At the r2SCAN with HSE06 band edges level, a TiSi contact to GaP (110) (remark: this method failed a lab check: a barrier's change between two contacts on one III–V crystal; this method failed a lab check: a barrier's change between two nitrides or other such compounds on Si or Ge) shows a barrier height Φ_Bn of 1.00 eV and a barrier height Φ_Bp of 1.23 eV. At the r2SCAN with hybrid band edges level, the a-Y0.8Zr0.2O1.16N0.29/4H-SiC interface (remark: a learned potential made the glass; this method failed a lab check: barrier for electrons) shows a conduction-band offset ΔE_c (Y0.8Zr0.2O1.16N0.29 relative to 4H-SiC) of -0.261 eV. According to r2SCAN+rVV10 with HSE06 band edges, a cubic FeCo (110) contact on tetragonal Si3Ge (112) [diamond structure (110)] (remark: this method failed a lab check: a barrier's change between two metals on one substrate) has a barrier height Φ_Bn of 0.30 eV and a barrier height Φ_Bp of 0.52 eV. According to r2SCAN+rVV10 with HSE06 band edges, P63/mmc Ti2AlN(0001) on Fd-3m C(111) (remark: this method failed a lab check: a barrier's change between two metals on one substrate) has a barrier height Φ_Bn of 4.31 eV and a barrier height Φ_Bp of 0.99 eV. At the r2SCAN+rVV10 with HSE06 band edges level, a tetragonal TaO2 (100) contact on orthorhombic MoO3 (100) (remark: this method failed a lab check: a barrier's change between two metals on one substrate) shows a barrier height Φ_Bn of 0.18 eV and a barrier height Φ_Bp of 3.02 eV. According to r2SCAN with HSE06 band edges, a VNi3 contact to AlGaAs2 (110) (remark: this method failed its lab check) has a barrier height Φ_Bn of 0.77 eV and a barrier height Φ_Bp of 0.97 eV. According to r2SCAN with HSE06 band edges, a Ga contact to ZnO (000-1) (remark: this method failed its lab check) has a barrier height Φ_Bn of -0.33 eV and a barrier height Φ_Bp of 2.83 eV. At the r2SCAN with HSE06 band edges level, an YGa6 contact to InGaAs2 (001) (remark: this method failed its lab check) shows a barrier height Φ_Bn of -0.06 eV and a barrier height Φ_Bp of 0.58 eV. At the r2SCAN with HSE06 band edges level, a W contact to GaP (100) (remark: this method failed a lab check: a barrier's change between two contacts on one III–V crystal; this method failed a lab check: a barrier's change between two nitrides or other such compounds on Si or Ge) shows a barrier height Φ_Bn of 1.04 eV and a barrier height Φ_Bp of 1.19 eV. According to r2SCAN+rVV10 with HSE06 band edges, a cubic ZrRu (110) contact on monoclinic Cu2SnS3 (010) (remark: this method failed a lab check: a barrier's change between two metals on one substrate) has a barrier height Φ_Bn of -0.25 eV and a barrier height Φ_Bp of 0.85 eV. At the r2SCAN with hybrid band edges level, amorphous Si0.8Zr0.2O2 on GaN (remark: a learned potential made the glass; this method failed a lab check: barrier for electrons) shows a conduction-band offset ΔE_c (Si0.8Zr0.2O2 relative to GaN) of 3.50 eV. According to r2SCAN with HSE06 band edges, TiSi on Ge(110) has a barrier height Φ_Bn of 0.53 eV and a barrier height Φ_Bp of 0.12 eV. According to r2SCAN with HSE06 band edges, a RuSb contact to InAlAs2 (001) (remark: this method failed its lab check) has a barrier height Φ_Bn of 0.62 eV and a barrier height Φ_Bp of 0.74 eV. At the r2SCAN+rVV10 with HSE06 band edges level, a cubic LiZn (111) contact on cubic Rb2SnCl6 (111) (remark: this method failed a lab check: a barrier's change between two metals on one substrate) shows a barrier height Φ_Bn of -0.48 eV and a barrier height Φ_Bp of 4.26 eV. According to r2SCAN with HSE06 band edges, a Ni2P contact to GaN (10-10) (remark: this method failed its lab check) has a barrier height Φ_Bn of 1.21 eV and a barrier height Φ_Bp of 1.94 eV. At the r2SCAN+rVV10 with HSE06 band edges level, Fm-3m Pd(100) on P4/nmm WO3(001) (remark: this method failed a lab check: a barrier's change between two metals on one substrate) shows a barrier height Φ_Bn of -0.34 eV and a barrier height Φ_Bp of 2.01 eV.